VSi2 (space group P6222), Br migration by the interstitial mechanism, at rest Br takes a site of Si and pushes that atom out, in the fastest direction, within the (001) plane, under 1 bar of Br2, as if the solution stayed dilute and no compound formed
functional: r2SCAN+rVV10 + harmonic transition-state theory on rescaled r2SCAN geometries and vibrations
remark: not checked against measurements; the lowest interstitial has a host atom off its site, which may take a high barrier to reach; in the undisturbed crystal it would dissolve less, bind to vacancies much more strongly and perhaps move faster; the small cell strains the saddle, raising its energy
log10 permeability in atoms/(m·s) at 100 °C: -113.7
log10 permeability in atoms/(m·s) at 400 °C: -55.6
log10 permeability in atoms/(m·s) at 800 °C: -28.6

monoclinic ZrO2, point defect Te_O, charge +1, spin 1/2, on the O site with 3 Zr at a mean 2.09 Å, about C1 symmetry, nucleus: O with 3 Zr at 2.11 to 2.37 Å and 1 Te at 2.40 Å, 2.4 Å from the atom with the most spin
functional: r2SCAN on HSE06 geometries
remark: this charge is never the stable one
quadrupolar coupling constant χ of oxygen-17: 1.93 MHz
site spin magnetisation (Voronoi-cell integration): 0.156 electrons